Calculated properties

rev-vdW-DF2 gives the elementary step CF₃C(O)CC(CF₃)O* → CF₂C(O)CC(CF₃)O* + F* on the Al/Cu-terminated θ-CuAl₂(101) surface a C-F bond length in the transition state (breaking bond) of 1.61 Å, a TS imaginary mode frequency with a frozen slab (absolute value) of 228 cm^-1, a net QTAIM charge on the adsorbate in the transition state of -3.49 e and a ZPVE correction to the forward barrier height of -0.05 eV.